4H-silicon carbide (P63mc, hexagonal), (F_C–V_C) defect complex, polytype 4H, defect charge +2, local symmetry C1
functional: RPBE at r2SCAN's lattice
mean distance from F to 2 Si neighbours (for the defect's F, 96-site cell, one k-point): 1.953 Å